r²SCAN+rVV10 predicts that SnTl2K2Br6 [C2/m] has an electric field gradient (EFG) V_zz at tin nuclei of 0.62 ×10²¹ V/m² and an electric field gradient asymmetry η at the tin nucleus of 0.39. r²SCAN+rVV10 gives Ba6AuN2 [C2/m] an electric field gradient (EFG) V_zz at nitrogen nuclei of 1.09 ×10²¹ V/m², an electric field gradient asymmetry η at the nitrogen nucleus of 0.76, a N NQCC (absolute value) of 0.539 MHz and a highest-frequency N NQR line of 0.507 MHz. r²SCAN gives Au8Zr [I4/mmm] an electric field gradient (EFG) V_zz at zirconium nuclei of -3.63 ×10²¹ V/m², an electric field gradient asymmetry η at the zirconium nucleus of 0.00, a Zr NQCC (absolute value) of 15.4 MHz and a highest-frequency Zr NQR line of 4.63 MHz. r²SCAN gives BaInBO3F2 [P63/m] an electric field gradient (EFG) V_zz at oxygen nuclei of 5.57 ×10²¹ V/m², an electric field gradient asymmetry η at the oxygen nucleus of 0.11, an O NQCC (absolute value) of 3.45 MHz, a highest-frequency O NQR line of 1.03 MHz, an electric field gradient (EFG) V_zz at fluorine nuclei of 5.43 ×10²¹ V/m² and an electric field gradient asymmetry η at the fluorine nucleus of 0.00. r²SCAN predicts that Ga2Cu4MnSc [P4/mmm] has an electric field gradient (EFG) V_zz at scandium nuclei of -0.71 ×10²¹ V/m², an electric field gradient asymmetry η at the scandium nucleus of 0.00, a Sc NQCC (absolute value) of 3.79 MHz, a highest-frequency Sc NQR line of 0.811 MHz, an electric field gradient (EFG) V_zz at manganese nuclei of 1.10 ×10²¹ V/m² and an electric field gradient asymmetry η at the manganese nucleus of 0.00. r²SCAN gives Ca5Al2Si3O14 [C2/c] an electric field gradient (EFG) V_zz at aluminum nuclei of -0.28 ×10²¹ V/m², an electric field gradient asymmetry η at the aluminum nucleus of 0.30, an Al NQCC (absolute value) of 0.985 MHz and a highest-frequency Al NQR line of 0.291 MHz. r²SCAN+U predicts that CeRbFr2Cl6 [Fm-3m] has an electric field gradient (EFG) V_zz at francium nuclei of 0.00 ×10²¹ V/m², an electric field gradient (EFG) V_zz at rubidium nuclei of 0.00 ×10²¹ V/m², an electric field gradient (EFG) V_zz at cerium nuclei of 0.00 ×10²¹ V/m², an electric field gradient (EFG) V_zz at chlorine nuclei of 0.97 ×10²¹ V/m², an electric field gradient asymmetry η at the chlorine nucleus of 0.00 and a Cl NQCC (absolute value) of 1.93 MHz. r²SCAN+rVV10 gives ThAuCsTe3 [Cmcm] an electric field gradient (EFG) V_zz at cesium nuclei of 3.12 ×10²¹ V/m², an electric field gradient asymmetry η at the cesium nucleus of 0.54, a Cs NQCC (absolute value) of 0.259 MHz, a highest-frequency Cs NQR line of 0.054 MHz, an electric field gradient (EFG) V_zz at thorium nuclei of 8.55 ×10²¹ V/m² and an electric field gradient asymmetry η at the thorium nucleus of 0.42.